Simulation summary

Si(100)-(2×1) passivated with one Cl per dimer atom (two per dimer), etch step Cl2(g) → Cl (near the surface, with no covalent bond to it) + Cl (on a further Si), with none of the surface's bonds parted (the first reaction of Cl2 near the Si-Ge back bond of (*Ge)SiCl3; once the site has reacted with 2 Cl2; Ge in place of two of the site's Si neighbours), 1.18 nm² supercell
functional: HSE06-D3(BJ)//r2SCAN+rVV10
remark: r2SCAN+rVV10 missed its lab check on barriers; a higher saddle may lie on the way; another bond may react more easily; includes the strain of a crowded layer; the product is barely a minimum
Ea,rev: 0.05 eV

an N dangling bond (backed by two Si) near the interface of Si4O5N2 on Si(001), 4.6 Å into the amorphous Si4O5N2 from interface 2, total charge 0, reaction: N• + H2 → N-H + H
functional: r2SCAN meta-GGA
remark: one path at one site in one model; not checked against measurements
activation energy of the reverse reaction: 0.59 eV

monolayer h-BN, etch step F2(g) → F (near the surface, with no covalent bond to it) + F (on 1 B) (F2 breaking its F-F bond), cell area 1.35 nm²
functional: HSE06-D3(BJ)//r2SCAN+rVV10
remark: not checked against measurements; a spin crossing wasn't calculated; a structure isn't fully relaxed; its electronic state is in doubt
activation energy of the reverse reaction: 0.23 eV

regular O atom near the interface of an amorphous Al₂O₃ film on a bixbyite In₂O₃(001) surface, 0.0 Å into the amorphous Al2O3 from interface 2, total charge +1, reaction: O-H → H on another O, sought towards the channel's middle
functional: r2SCAN meta-GGA
remark: one path at one site in one model; the products have a lower arrangement; not checked against measurements
activation energy of the reverse reaction: 1.00 eV
reaction energy: -0.90 eV

an O vacancy near the interface of amorphous Al2O3 on amorphous InGaZn4O7, 1.4 Å into the amorphous InGaZn4O7 from interface 2, total charge 0, reaction: the O vacancy + H2 → 2 H on its cations
functional: r2SCAN meta-GGA
remark: one path at one site in one model; not checked against measurements
activation energy of the reverse reaction: 1.22 eV

an O vacancy near the interface of amorphous HfO2 on amorphous In2O3, 1.6 Å into the amorphous In2O3 from interface 2, total charge 0, reaction: the O vacancy + H2 → 2 H on its cations
functional: RPBE
remark: one path at one site in one model; may include a change elsewhere in the stack; not checked against measurements
activation energy of the reverse reaction: 0.58 eV

As dangling-bond centre with one As, one Ga and one In neighbour near the interface of Al₂O₃ and As-terminated In₀.₅Ga₀.₅As(001), 1.4 Å into the In0.5Ga0.5As from interface 2, the lower As-terminated (001) face of In0.5Ga0.5As against Al2O3, total charge 0, reaction: As• + NH3 → As-NH2 + H
functional: r2SCAN meta-GGA
remark: one path at one site in one model; the bonds that change differ from those named; the released atom ends up bonded, not free; the products have a lower arrangement; not checked against measurements
activation energy of the reverse reaction: 0.48 eV
reaction energy: 0.43 eV

hydroxylated monoclinic HfO2(001), with 7.6 bridging OH per nm², reaction O-H* + TaCl5 → O-TaCl4* + HCl (first ligand exchange), 1.06 nm² cell
functional: ωB97M-V//r2SCAN+rVV10
remark: r2SCAN+rVV10 missed its lab check on barriers; a lower path may exist; other bonds change too
reverse barrier height with respect to the products in their adsorbed state: 0.94 eV

otherwise H-covered Si(001)-2×1, reaction SiH3* → SiH* + H2(g) (elimination from an adsorbed fragment; the group's H leaves with one of its own H atoms) at the two atoms of one dimer (Ge-SiH3 and Ge-H), 2.36 nm² cell
functional: HSE06-D3(BJ)//r2SCAN+rVV10
remark: not checked against measurements; other bonds change too
reverse barrier height with respect to the products in their adsorbed state: 0.31 eV

otherwise Cl-covered Ge(001)-2×1, reaction GeH4(g) → GeH3* + H* (dissociative adsorption) at the two atoms of one dimer (bare Ge and bare Ge), 2.56 nm² cell
functional: HSE06-D3(BJ)//r2SCAN+rVV10 with a ωB97M-V cluster correction
remark: r2SCAN+rVV10 missed its lab check on barriers; other bonds change too; the product isn't quite the equation's
reverse reaction barrier: 0.68 eV

stepped 4H-SiC(0001̄) surface with bilayer steps, H-terminated except at the reaction site, reaction SiCl3CH3(g) → SiCl2CH3* + Cl* (dissociative adsorption) at two neighbouring atoms of a step's edge (bare Si and bare Si), 2.62 nm² supercell
functional: r2SCAN+rVV10
remark: this method missed its lab check on barriers; a barrierless path may exist; a higher saddle may lie on the way; a spin crossing wasn't calculated
reverse reaction barrier: 2.86 eV

a C dangling bond (backed by three Si) near the interface of SiO2 on the polar faces of 4H-SiC, 0.8 Å into the 4H-SiC from interface 2, the C face, (000-1), of 4H-SiC against SiO2, total charge 0, reaction: C• + H2 → C-H + H
functional: RPBE
remark: one path at one site in one model; the H2 is bound to the site; the released atom ends up bonded, not free; no saddle lies above both ends; the same calculation in HSE06 missed its lab check
activation energy of the reverse reaction: 0.91 eV

α-quartz SiO₂(0001) slab terminated with 9.7 fluorine atoms per nm², etch step (*O)SiF3 + HF(g) + HF(g) → *OH + HF(g) + SiF4(g) (HF breaking the last Si-O back bond, with a second HF as the proton's relay; once the site has reacted with 1 HF), cell area 1.44 nm²
functional: r2SCAN+rVV10
remark: this method missed its lab check on barriers; a higher saddle may lie on the way; the saddle covers only a later part of the step; the saddle covers only part of the step
energy barrier for the back reaction from the adsorbed product complex: 1.67 eV

regular Si-Si bond near the SiO₂/Si₀.₇₅Ge₀.₂₅(001) interface with Si₀.₇₅Ge₀.₂₅ strained to Si, 1.6 Å into the Si0.75Ge0.25 from interface 1, total charge 0, reaction: Si-Si + NH3 → Si-NH2 + H-Si
functional: HSE06 hybrid DFT
remark: one path at one site in one model; the bonds that change differ from those named; not checked against measurements
activation energy of the reverse reaction: 1.69 eV

β-Si₃N₄(0001) slab capped with 6.0 NH₂/nm² and 6.0 NH/nm², etch step (*N)2(*NH)Ge(NH2) + HF(g) → (*N)2(*NH)GeF + NH3(g) (HF replacing NH2; Ge in place of the reacting Si atom), cell area 1.50 nm²
functional: RPBE//r2SCAN+rVV10
remark: r2SCAN+rVV10 missed its lab check on barriers; a higher saddle may lie on the way; the saddle covers only a later part of the step; the saddle covers only part of the step
energy barrier for the back reaction from the adsorbed product complex: 1.47 eV

hydroxyl-covered α-Al₂O₃(0001) surface bearing 15.3 bridging OH groups nm⁻², reaction O-H* + BCl3 → O-BCl2* + HCl (first ligand exchange), 1.37 nm² supercell
functional: HSE06-D3(BJ)//r2SCAN+rVV10
remark: r2SCAN+rVV10 missed its lab check on barriers; other bonds change too
reverse barrier height with respect to the products in their adsorbed state: 0.24 eV
ΔE‡_overall, largest rise from any state to a subsequent one, desorption step included: 0.85 eV